CuAuIn2S4 [Fmm2], Cr on Cu's site | r²SCAN with HSE06 band edges | number of unpaired electrons per defect of charge +2: 3 | number of unpaired electrons per defect of charge +1: 4 | number of unpaired electrons per defect of charge 0: 5